Simulation summary

formula	system	functional	remark	result
amorphous WO3 with 4.1 × 10¹⁴ OH/cm² (model of W native oxide)	reaction Ru(dmbd)(CO)3 → C9H9O3Ru* + H* (by C-H scission; Ru(dmbd)(CO)3 = tricarbonyl(2,3-dimethylbutadiene)ruthenium), 1.46 nm² cell, gas at 10 Pa	transition-state theory on optB88-vdW//r²SCAN+rVV10	r2SCAN+rVV10 missed its lab check on sticking probabilities; one patch of a glass that a learned potential made; with estimated vibrations	log10[k(250 °C)/s⁻¹] for the adsorbed precursor state reacting -6.7
(NH2 + H)/Si(100)-(2×1) (1 NH2 and 1 H per dimer, all NH2 on the same side of the row)	reaction Si-H* + SiMe3(NMe2) → Si-SiMe3* + HNMe2 (SiMe3(NMe2) = (dimethylamino)trimethylsilane), 1.18 nm² cell, gas at 10 Pa	transition-state theory on ωB97M-V//r²SCAN+rVV10	r2SCAN+rVV10 missed its lab check on sticking probabilities; a higher saddle may lie on the way; the saddle covers only part of the step; with estimated vibrations	log10[k(250 °C)/s⁻¹] for the adsorbed precursor state reacting -5.5
amorphous HfO2 film surface with an areal OH density of 6.7/nm²	reaction [C6H13S]* + Hf(NMe2)4 → NMe2* + [C6H13S]Hf(NMe2)3 (Hf(NMe2)4 = tetrakis(dimethylamido)hafnium) at a full inhibitor layer of hexanethiol (bound by HexSH + OH* → C6H13S* + H2O; 4.2 per nm²), 1.19 nm² cell, gas at 10 Pa	transition-state theory on optB88-vdW//r²SCAN+rVV10	not checked against measurements; from a constrained structure, not a true saddle; one patch of a glass that a learned potential made; the constraint may raise the top; the products lie above the transition state; with estimated vibrations	log10[k(250 °C)/s⁻¹] for the adsorbed precursor state reacting -12.9
amorphous TiO2 film surface with an areal OH density of 4.1/nm²	reaction Ru(tmm)(CO)3 → Ru(tmm)(CO)2* + CO (Ru(tmm)(CO)3 = tricarbonyl(trimethylenemethane)ruthenium) at a full inhibitor layer of butanethiol (bound by BuSH + OH* → C4H9S* + H2O; 2.7 per nm²), 1.46 nm² cell, gas at 10 Pa	transition-state theory on rev-vdW-DF2//r²SCAN+rVV10	not checked against measurements; one patch of a glass that a learned potential made; with estimated vibrations	log10[k(250 °C)/s⁻¹] for the adsorbed precursor state reacting -7.1
non-crystalline Si3N4 with 4.3 surface NH2 and 4.3 surface NH per square nanometer	reaction [CHO2]* + Hf(NMe2)4 → NMe2* + [CHO2]Hf(NMe2)3 (Hf(NMe2)4 = tetrakis(dimethylamido)hafnium) at a full inhibitor layer of HCOOH (bound by HCOOH + NH2* → CHO2* + NH3; 4.3 per nm²), less one molecule per cell,, 1.16 nm² cell, gas at 10 Pa	transition-state theory on HSE06-D3(BJ)//r²SCAN+rVV10	not checked against measurements; an unconfirmed saddle; its edge-sharing tetrahedra may be unusually reactive; one patch of a glass that a learned potential made; the slab has a lower form; with estimated vibrations	log10[k(250 °C)/s⁻¹] for the adsorbed precursor state reacting 2.1
pristine Ru(0001)	reaction [C6H17N2Si]* + HfI4 → I* + [C6H17N2Si]HfI3* at a full inhibitor layer of bis(dimethylamino)dimethylsilane (bound by SiMe2(NMe2)2 → SiC6H17N2* + ½ H2; 1.9 per nm²), 1.57 nm² cell, gas at 10 Pa	transition-state theory on rev-vdW-DF2//r²SCAN+rVV10	not checked against measurements; a higher saddle may lie on the way; an unconfirmed saddle; with estimated vibrations	log10[k(250 °C)/s⁻¹] for the adsorbed precursor state reacting 6.7
amorphous SiO2 with 4.1 OH per nm²	reaction Ru(tmm)(CO)3 → Ru(tmm)(CO)2* + CO (Ru(tmm)(CO)3 = tricarbonyl(trimethylenemethane)ruthenium) at a full inhibitor layer of 2,2,6,6-tetramethyl-3,5-heptanedione (enol) (bound by Hthd + OH* → C11H19O2* + H2O; 1.4 per nm²), less one molecule per cell,, 1.45 nm² cell, gas at 10 Pa	transition-state theory on optB88-vdW//r²SCAN+rVV10	not checked against measurements; from a constrained structure, not a true saddle; one patch of a glass that a learned potential made; the constraint may raise the top; the slab has a lower form; with estimated vibrations	log10[k(250 °C)/s⁻¹] for the adsorbed precursor state reacting -9.8
clean TiN(100) surface	reaction [C2H3O2]* + Mo(NMe2)4 → NMe2* + [C2H3O2]Mo(NMe2)3* (Mo(NMe2)4 = tetrakis(dimethylamido)molybdenum) at a full inhibitor layer of acetic acid (bound by AcOH → C2H3O2* + ½ H2; 5.6 per nm²), 1.78 nm² cell, gas at 10 Pa	transition-state theory on optB88-vdW//r²SCAN+rVV10	not checked against measurements; from a constrained structure, not a true saddle; its electronic state is in doubt; with estimated vibrations	log10[k(250 °C)/s⁻¹] for the adsorbed precursor state reacting -27.0
amorphous MoO3 with 4.1 OH per nm² (a model of molybdenum's native oxide)	reaction MoO2Br2 → MoO2Br* + Br*, 1.46 nm² cell, gas at 10 Pa	transition-state theory on ωB97M-V//r²SCAN+rVV10	r2SCAN+rVV10 missed its lab check on sticking probabilities; from a constrained structure, not a true saddle; one patch of a glass that a learned potential made; with estimated vibrations	log10[k(250 °C)/s⁻¹] for the adsorbed precursor state reacting 7.6
pristine Mo(110)	reaction Mo(NtBu)2(NMe2)2 → Mo(NtBu)(NMe2)2* + NtBu* (Mo(NtBu)2(NMe2)2 = bis(tert-butylimido)bis(dimethylamido)molybdenum) at a full inhibitor layer of acetylacetone (enol) (bound by Hacac → C5H7O2* + ½ H2; 3.3 per nm²), less one molecule per cell,, 1.54 nm² cell, gas at 10 Pa	transition-state theory on optB88-vdW//r²SCAN+rVV10	not checked against measurements; from a constrained structure, not a true saddle; its electronic state is in doubt; with estimated vibrations	log10[k(250 °C)/s⁻¹] for the adsorbed precursor state reacting -36.2
amorphous Al2O3 with 7.2 OH per nm²	reaction AlMe3 → AlMe2* + Me* (AlMe3 = trimethylaluminium) at a full inhibitor layer of (dimethylamino)trimethylsilane (bound by SiMe3(NMe2) + H* → SiC3H9* + C2H7N; 2.7 per nm²), less one molecule per cell,, 1.11 nm² cell, gas at 10 Pa	transition-state theory on ωB97M-V//r²SCAN+rVV10	not checked against measurements; from a constrained structure, not a true saddle; one patch of a glass that a learned potential made; the slab has a lower form; with estimated vibrations	log10[k(250 °C)/s⁻¹] for the adsorbed precursor state reacting -7.6
hydroxylated m-ZrO2(-111) surface (4.5 bridging OH/nm²)	reaction O-H* + MoCl5 → O-MoCl4* + HCl at a full inhibitor layer of trimethoxy(propyl)silane (bound by Si(nPr)(OMe)3 + H* → SiC5H13O2* + CH4O; 2.3 per nm²), 1.33 nm² cell, gas at 10 Pa	transition-state theory on HSE06-D3(BJ)//r²SCAN+rVV10	not checked against measurements; a higher saddle may lie on the way; from a constrained structure, not a true saddle; with estimated vibrations	log10[k(400 °C)/s⁻¹] for the adsorbed precursor state reacting -9.7
amorphous Ta2O5 film surface with an areal OH density of 4.7/nm²	reaction [C5H7O2]* + MoCl5 → Cl* + [C5H7O2]MoCl4* at a full inhibitor layer of acetylacetone (enol) (bound by Hacac + OH* → C5H7O2* + H2O; 3.1 per nm²), less one molecule per cell,, 1.27 nm² cell, gas at 10 Pa	transition-state theory on rev-vdW-DF2//r²SCAN+rVV10	not checked against measurements; one patch of a glass that a learned potential made; the slab has a lower form; with estimated vibrations	log10[k(400 °C)/s⁻¹] for the adsorbed precursor state reacting 2.1
pristine W(110)	reaction Hf(OtBu)4 → Hf(OtBu)3* + OtBu* (Hf(OtBu)4 = tetrakis(tert-butoxo)hafnium) at a full inhibitor layer of acetic acid (bound by AcOH → C2H3O2* + ½ H2; 7.4 per nm²), 1.48 nm² cell, gas at 10 Pa	transition-state theory on optB88-vdW//r²SCAN+rVV10	not checked against measurements; a surface atom is drawn up, over an unknown barrier; from a constrained structure, not a true saddle; the inhibitors move aside, over an unknown barrier; with estimated vibrations	log10[k(250 °C)/s⁻¹] for the adsorbed precursor state reacting -67.1
amorphous Si2N2O with 1.7 NH2, 3.4 OH and 3.4 NH per nm²	reaction Ru(tmm)(CO)3 → RuC7H6O3* (in which the surface's Si-N bond parts; Ru(tmm)(CO)3 = tricarbonyl(trimethylenemethane)ruthenium), 1.18 nm² cell, gas at 10 Pa	transition-state theory on HSE06-D3(BJ)//r²SCAN+rVV10	r2SCAN+rVV10 missed its lab check on sticking probabilities; its edge-sharing tetrahedra may be unusually reactive; one patch of a glass that a learned potential made; the slab has a lower form; with estimated vibrations	log10[k(250 °C)/s⁻¹] for the adsorbed precursor state reacting -8.6
Ge(100) (2×1) reconstructed surface with every dimer atom capped by one H	reaction Ge-H* + BCl3 → Ge-BCl2* + HCl, 1.28 nm² cell, gas at 10 Pa	transition-state theory on ωB97M-V//r²SCAN+rVV10	r2SCAN+rVV10 missed its lab check on sticking probabilities; with estimated vibrations	log10[k(250 °C)/s⁻¹] for the adsorbed precursor state reacting -2.1
AlN(0001), with NH2 on three in four of the top Al atoms and NH3 on the rest, carrying the product of Ru(tmm)(CO)3 → Ru(tmm)(CO)2* + CO	reaction Ru(tmm)(CO)2* + H2 → Ru(tmm)(CO)(H2)* + CO, 1.00 nm² cell, gas at 10 Pa	transition-state theory on rev-vdW-DF2//r²SCAN+rVV10	not checked against measurements; the adsorbed and transition states count from slightly different forms of the surface; the polar slab has an unscreened field; the precursor's own reaction is doubtful; the reference surface relaxed to a lower form; with estimated vibrations	log10[k(250 °C)/s⁻¹] for the adsorbed precursor state reacting -9.4
pristine Pt(111)	reaction [C2H5O]* + Ru(tmm)(CO)3 → [C2H5O]Ru(tmm)(CO)2* + CO (Ru(tmm)(CO)3 = tricarbonyl(trimethylenemethane)ruthenium) at a full inhibitor layer of ethanol (bound by EtOH → C2H5O* + ½ H2; 4.2 per nm²), less one molecule per cell,, 1.67 nm² cell, gas at 10 Pa	transition-state theory on rev-vdW-DF2//r²SCAN+rVV10	not checked against measurements; with estimated vibrations	log10[k(250 °C)/s⁻¹] for the adsorbed precursor state reacting -5.0